{"formula": "As2Ga3P", "sg": "P3m1", "case": "neutral gallium monovacancy (site 6 of 6), 36-atom host supercell, chemical potentials taken from the elemental phases", "xc": "PET-OMat-S (machine-learned potential)", "defect formation energy [eV]": 3.14}
{"formula": "ZnO (zinc oxide)", "case": "neutral interstitial copper atom, supercell size: 36 atoms, chemical potential limit: Zn-rich", "xc": "PET-OMat-S (machine-learned potential)", "defect formation energy [eV]": 3.25}
{"formula": "Pt2Se3Te", "sg": "P-3m1", "case": "neutral Se interstitial, 36-atom cell, from the pure elements", "xc": "PET-OMAD-S (machine-learned potential)", "remark": "doubtful: it includes the strain energy of another functional's geometry", "defect formation energy [eV]": 1.88}
{"formula": "CaIn3Sn3Zr", "sg": "P4mm", "case": "neutral calcium monovacancy, 32-atom host supercell, chemical potentials taken from the elemental phases", "xc": "PET-OMat-S (machine-learned potential)", "defect formation energy [eV]": 1.56}
{"formula": "Ga2InN6Sc3", "sg": "Cm", "case": "neutral scandium on the gallium site (site 1 of 2), 24-atom host supercell, chemical potentials taken from the elemental phases", "xc": "r²SCAN+rVV10", "defect formation energy [eV]": -4.01}
{"formula": "NaCl-type tin telluride", "case": "neutral tellurium on the tin site, supercell size: 32 atoms, chemical potential limit: Sn-rich", "xc": "DFT (PBE)", "remark": "doubtful", "defect formation energy [eV]": 1.46}
{"formula": "C2NbTi", "sg": "R-3m", "case": "neutral titanium monovacancy, 28-atom host supercell, chemical potentials taken from the elemental phases", "xc": "PET-OMAD-S (machine-learned potential)", "defect formation energy [eV]": 7.05}
{"formula": "macedonite (lead titanate)", "case": "neutral oxygen monovacancy (next to 2 Ti), 30-atom host supercell, chemical potentials taken from the elemental phases", "xc": "DFT-LDA", "remark": "doubtful: it includes the strain energy of another functional's geometry", "defect formation energy [eV]": 5.25}
{"formula": "cubic perovskite rubidium calcium fluoride", "case": "neutral fluorine monovacancy, 40-atom host supercell, chemical potentials taken from the elemental phases", "xc": "r²SCAN+D3(BJ)-ATM", "defect formation energy [eV]": 6.83}
{"formula": "Sr3Ir2O7", "sg": "Ccce", "case": "neutral Sr vacancy (8-fold site), 48-atom cell, from the pure elements", "xc": "DFT (PBEsol)", "defect formation energy [eV]": 5.88}
{"formula": "AlNbO6Pb2", "sg": "P4/mmm", "case": "neutral oxygen monovacancy (next to 1 Al and 1 Nb), 30-atom host supercell, chemical potentials taken from the elemental phases", "xc": "SevenNet-l3i5+D3(BJ) (machine-learned potential)", "defect formation energy [eV]": 4.66}
{"formula": "NbRu4TaTi2", "sg": "P4/mmm", "case": "neutral interstitial boron atom, 32-atom host supercell, chemical potentials taken from the elemental phases", "xc": "r2SCAN meta-GGA", "remark": "doubtful: it includes the strain energy of another functional's geometry", "defect formation energy [eV]": 0.91}
{"formula": "YSc4N5", "sg": "Immm", "case": "neutral N vacancy (site 3 of 3), 30-atom cell, from the pure elements", "xc": "DFT (PBE)", "defect formation energy [eV]": 3.16}
{"formula": "Ga5InN6", "sg": "P3m1", "case": "neutral nitrogen monovacancy (site 5 of 6), 36-atom host supercell, chemical potentials taken from the elemental phases", "xc": "DFT (PBEsol)", "remark": "doubtful: it includes the strain energy of another functional's geometry", "defect formation energy [eV]": 3.56}
{"formula": "Cu2HfS4Zn", "sg": "I-4", "case": "neutral zinc on the hafnium site, 32-atom host supercell, chemical potentials taken from the elemental phases", "xc": "MACE-MPA-0 (machine-learned potential)", "defect formation energy [eV]": 2.53}
{"formula": "YScInN3", "sg": "P3m1", "case": "neutral Sc-on-In antisite, 24-atom cell, from the pure elements", "xc": "r2SCAN meta-GGA", "defect formation energy [eV]": -4.26}
{"formula": "CdHgSSe", "sg": "R3m", "case": "neutral mercury on the selenium site, -3% biaxial strain in the (0001) plane of the ordered structure, 28-atom supercell, referenced to the pure elements", "xc": "TPSS", "remark": "doubtful: it includes the strain energy of another functional's geometry", "defect formation energy [eV]": 2.29}
{"formula": "CsMn2P2", "sg": "I4/mmm", "case": "neutral phosphorus monovacancy, 25-atom host supercell, chemical potentials taken from the elemental phases", "xc": "PET-OMat-S (machine-learned potential)", "defect formation energy [eV]": 3.38}
{"formula": "GeSi2Sn", "sg": "P-4m2", "case": "neutral silicon on the tin site, 32-atom host supercell, chemical potentials taken from the elemental phases", "xc": "DFT-LDA", "defect formation energy [eV]": -0.27}
{"formula": "HfSiO4 (hafnium silicate)", "sg": "Cmmm", "case": "neutral interstitial hydrogen atom, 24-atom host supercell, chemical potentials taken from the elemental phases", "xc": "DFT (PBEsol)", "defect formation energy [eV]": 0.68}
{"formula": "Ge3SiSn2", "sg": "P3m1", "case": "neutral interstitial oxygen atom, 24-atom host supercell, chemical potentials taken from the elemental phases", "xc": "r2SCAN meta-GGA", "remark": "doubtful: it includes the strain energy of another functional's geometry", "defect formation energy [eV]": -2.14}
{"formula": "Al2CS", "sg": "R3m", "case": "neutral aluminum monovacancy (3-fold site), 28-atom host supercell, chemical potentials taken from the elemental phases", "xc": "PBE+D3(BJ)", "remark": "doubtful: it includes the strain energy of another functional's geometry", "defect formation energy [eV]": 5.92}
{"formula": "Al2SbP", "sg": "P-4m2", "case": "neutral Sb vacancy, 32-atom cell, from the pure elements", "xc": "MACE-MPA-0 (machine-learned potential)", "defect formation energy [eV]": 2.03}
{"formula": "Bi3SbTe6", "sg": "Cm", "case": "neutral tellurium monovacancy (site 4 of 6), 30-atom host supercell, chemical potentials taken from the elemental phases", "xc": "PBE+D3(BJ)", "defect formation energy [eV]": 1.61}
{"formula": "LaYNb2O8", "sg": "C2", "case": "neutral O interstitial, 24-atom cell, from the pure elements", "xc": "DFT (PBEsol)", "defect formation energy [eV]": 1.26}
{"formula": "Al6N5P", "sg": "P3m1", "case": "neutral interstitial lithium atom, 36-atom host supercell, chemical potentials taken from the elemental phases", "xc": "DFT (PBEsol)", "defect formation energy [eV]": 1.27}
{"formula": "kalsilite (AlKO4Si)", "sg": "P63", "case": "neutral aluminum monovacancy, 42-atom host supercell, chemical potentials taken from the elemental phases", "xc": "r2SCAN meta-GGA", "remark": "doubtful: it includes the strain energy of another functional's geometry", "defect formation energy [eV]": 14.18}
{"formula": "NbSSe3W", "sg": "P3m1", "case": "neutral tungsten self-interstitial, 24-atom host supercell, chemical potentials taken from the elemental phases", "xc": "optB86b-vdW", "remark": "doubtful: it includes the strain energy of another functional's geometry", "defect formation energy [eV]": 2.08}
{"formula": "face-centered cubic magnesium", "case": "neutral monovacancy, 36-atom host supercell, chemical potentials taken from the elemental phases", "xc": "PET-OMat-S (machine-learned potential)", "defect formation energy [eV]": 0.75, "expt.": "Mg (hcp, P63/mmc): vacancy formation energy 0.89 eV (one of two values listed)"}
{"formula": "CN5Zr6", "sg": "P-3m1", "case": "neutral zirconium monovacancy (site 2 of 3), 36-atom host supercell, chemical potentials taken from the elemental phases", "xc": "r2SCAN meta-GGA", "defect formation energy [eV]": 3.23}
{"formula": "alpha-CTa2", "case": "neutral tantalum monovacancy, supercell size: 27 atoms, chemical potential limit: C-rich", "xc": "SevenNet-l3i5 (machine-learned potential)", "defect formation energy [eV]": 3.56}
{"formula": "H4PF", "sg": "P63mc", "case": "neutral H vacancy (next to 1 F), 36-atom cell, from the pure elements", "xc": "PBE+D3", "remark": "doubtful: it includes the strain energy of another functional's geometry", "defect formation energy [eV]": 1.90}